When the reaction Zr(NMe2)3* + F* → Zr vacancy + ZrF(NMe2)3(g) at a top Zr atom (originally bonded to 6 F) on β-ZrF4(-111) slab (1.80 nm² cell) is calculated with HSE06-D3(BJ)//r2SCAN+rVV10 (remark: not checked against measurements; a state may be metastable), the desorption energy of the volatile etch product is 2.62 eV. When the aqueous In(OH)2(H2O)-PH2 + OH⁻ reaction (In–P cleavage, InP cluster model) (3 further explicit waters, etchant at 1 mol/L, hydrolysis) is calculated with LC-ωPBE-D3(BJ)/SMD//B3LYP-D4 (remark: this method missed its lab check; the metal has fewer neighbors than in many solids, so may react far more easily than its film; the metal may hold too few waters; ωB97M-V's barriers on metals are below measured ones), the maximum Gibbs energy rise from the reactants or any minimum to a later transition state at 25 °C is 108.4 kJ mol⁻¹ and the base-10 logarithm of the per-bond Eyring rate in s⁻¹ at 25 °C and an etchant concentration of 1 mol L⁻¹ is -6.2. When Ni on Y's site in cubic Y2O3 (Ia-3) (on the Y site with 6 O neighbours at a mean 2.28 Å, net spin 2 μB at charge -1 and 1 μB at charge -2, in a metastable form at charge -1) is calculated with HISS (remark: one vibration describes it poorly; the host also self-traps holes; such values missed their lab check), the spectral width of the emission at T = 0 K (h⁺ capture, initial q = -2) is 0.49 eV. When a Nb_Hf-N_O pair in monoclinic HfO2 (P21/c) (charge -1, spin 1/2, on the O site with 4 Hf at a mean 2.20 Å, about C1 symmetry, nucleus: Hf with 6 O at 2.06 to 2.25 Å and 1 N at 2.12 Å, 3.34 Å from the atom with the most spin, mean of 2 alike) is calculated with HSE06 hybrid DFT, the Voronoi spin population of the atom is 0.007 electrons, the PAW-sphere s spin population of the atom is 0.001 electrons and the atomic d spin population ρd (PAW sphere) is 0.007 electrons. We ran ωB97X-D3(BJ) on the gas-phase ligand exchange Rh(hfac)(CO)2 + Si2H6 → RhH(CO)2 + CF3C(O)CHC(CF3)OSiH2SiH3 (hfac: hexafluoroacetylacetonate) and found that its entropy of the singlet transition state for step 1 of 2 relative to the separated reactants at 298 K and 1 bar is -156.6 J/(mol K) and its ΔZPE‡ relative to separated reactants (singlet path, step 1 of 2) is 1.5 kJ mol⁻¹. When a Li_i-Al_Si pair in alpha-quartz SiO2 (P3221) (in its lowest form at each charge) is calculated with HSEsol (remark: the supercell may bias an open shell's anisotropy; not checked against measurements), the P_min (q = +1, EF at VBM), lowest principal value of the elastic dipole tensor Pij (P > 0 for expansion) is -2.0 eV, the median eigenvalue of Pij for q = +1 and EF = Ev (positive = lattice expansion) is 3.5 eV and the P1 in the +1 charge state for EF = Ev (elastic dipole principal values ordered P1 ≥ P2 ≥ P3, positive for dilatation of the crystal) is 5.8 eV. We ran harmonic transition-state theory on rev-vdW-DF2 on the reaction MoOCl4* → MoCl4* + O* on Mo(110) precovered with 10.7 CO per nm² (1.12 nm² cell) (remark: this method missed its lab check on clean surfaces' barriers; the layer rearranges into a higher form than its reference, and a lower one may exist; any barrier to entering the layer is left out; only an estimate, as no saddle converged) and found that its base-10 logarithm of the reaction probability per incident gas molecule at 300 °C, if not blocked by the layer is -3.9. When the product complex of the gas-phase ligand exchange Ti(N(CH3)2)2Cl2 + Al(CH3)3 → Ti(N(CH3)2)(CH3)Cl2 + Al(N(CH3)2)(CH3)2 (singlet) is calculated with ωB97X-D3(BJ), the ΔS(298 K, 1 bar) relative to separated reactants is -235.6 J/(mol K), the bond length d_N–Al of the additional bond between the two reacting species is 1.94 angstrom, the MBO of the extra N–Al bond between the two reactants is 0.56 and the overall charge on the first reactant's atoms by Hirshfeld (stockholder) partitioning is 0.03 e. We ran r2SCAN meta-GGA on an O atom (bonded to 3 Ga; 3.61 Å from the defect) at interstitial H (charge -1; as H on metal; nearest metals Ga at 1.5 Å, Ga at 3.3 Å, Zn at 3.3 Å, Ga at 3.3 Å and Ga at 3.4 Å) in amorphous gallium-zinc oxide (2:1 Ga:Zn) (remark: not checked against measurements; a learned potential made the glass; usually not the lowest form at this charge; includes a lasting rearrangement of the glass; without the cell's charged background, about 0.2 eV higher per unit of positive charge; with the core hole its sign may differ) and found that its initial-state O 1s binding energy relative to the average for oxygen in the defect-free film is 0.50 eV and its initial-state O 1s core-level binding energy shift relative to the same atom in the defect-free structure is 0.11 eV. We ran HSE06 on r2SCAN geometries on an O atom (neighbours Ga at 1.83 Å (which has 4 O), Zn at 1.88 Å (2 O), In at 2.14 Å (5 O); 2.95 Å from the defect) at an O vacancy holding one H (charge 0; as H on metal; the missing O was bonded to 2 In, 1 Ga and 1 Zn; nearest metals Zn at 1.7 Å, Ga at 1.9 Å, In at 2.3 Å, In at 2.6 Å and In at 3.9 Å) in low-density a-InGaZnO4 (ρ = 5.24 g/cm³) (remark: a learned potential made the glass; this form is never the stable one in HSE06) and found that its integrated s spin density within the atom's PAW sphere is 0.001 electrons and its p spin population ρp inside the atom's PAW sphere is 0.027 electrons. When an O atom (bonded to 3 In; 2.76 Å from the defect) (the lower in coupling of 2 such) at an O vacancy holding one H (charge +1; as H on metal; the missing O was bonded to 2 In and 1 Ga; nearest metals Ga at 1.9 Å, In at 2.1 Å, In at 2.2 Å, In at 3.4 Å and In at 3.6 Å) in amorphous indium-gallium oxide (2:1 In:Ga) is calculated with r2SCAN meta-GGA (remark: such values missed their lab check; a learned potential made the glass), the ¹⁷O quadrupole coupling constant (C_Q) is 2.55 MHz and the electric field gradient asymmetry parameter is 0.43. We ran r2SCAN on HSE06 geometries on a Zr_Al-Si_Al pair in alpha-Al2O3 (R-3c) (charge +1, spin 1/2, about C1 symmetry, nucleus: O with 1 Si at 1.69 Å, 2 Al at 1.90 to 2.17 Å and 1 Zr at 2.09 Å, 2.09 Å from the atom with the most spin) (remark: this charge is never the stable one) and found that its oxygen-17 quadrupole coupling constant (QCC) is -3.78 MHz and its Voronoi spin population of the atom is 0.072 electrons. We ran r2SCAN + harmonic transition-state theory on diffusion of interstitial B in Hf (P63/mmc) (in the fastest direction, within the (001) plane, under 1 bar each of B2H6 and H2, as if the solution stayed dilute and no compound formed) (remark: this method missed its lab check on diffusivities; beyond the dilute limit, so only a formal value) and found that its log₁₀ of the permeability Φ (atoms m⁻¹ s⁻¹) at 100 °C is 9.0, its log₁₀ of the permeability Φ (atoms m⁻¹ s⁻¹) at 400 °C is 17.6 and its log₁₀ of the permeability Φ (atoms m⁻¹ s⁻¹) at 800 °C is 21.7. We ran HSE06 hybrid DFT on Cu interstitial near the SiO2/Si3N4 interface (0.5 Å into the amorphous SiO2 from interface 2, bonded to 2 N + 2 O at charge +2, bonded to 1 N + 1 O + 2 Si at charge -1) (remark: one site in one model; one charge is only metastable; its depth differs with its charge; this method missed its lab check; includes rebonding) and found that its unrelaxed trap level (+2 → +1, initial-state geometry) above the valence band top of amorphous Si3N4 is 1.03 eV, its reorganisation energy released in charge state +1 after vertical charge transition from +2 is 1.33 eV and its offset ΔQ of the potential energy minima in the configuration coordinate diagram, +2/+1 is 36.4 amu^½ Å. When the gas-phase ligand transfer Ir(acac)(CO)2 + AlH(CH3)2 -> IrH(CO)2 + Al(acac)(CH3)2 (acac: acetylacetonate) is calculated with ωB97X-D3(BJ), the entropy of the singlet transition state for step 2 of 2 relative to the separated reactants at 298 K and 1 bar is -179.8 J/(mol K) and the ΔZPE‡ relative to separated reactants (singlet path, step 2 of 2) is 6.4 kJ mol⁻¹. When an extra Ir atom in amorphous ZrO2 (charge +3, mean over cells' lowest sites) is calculated with r2SCAN meta-GGA (remark: this method missed its lab check; a learned potential made the glass), the d_min(Ir–X), X = any neighbouring atom is 2.01 angstrom.